Simulation summary

r²SCAN predicts that Ta<sub>5</sub>Ge<sub>3</sub> (I4/mcm) has a ΔE<sub>f</sub> of -0.4 eV/atom.
r2SCAN+D4 predicts that C<sub>4</sub>H<sub>2</sub>O<sub>2</sub>SCl<sub>2</sub> (C2/c) has a net magnetic moment μ of 0.0 μB per atom.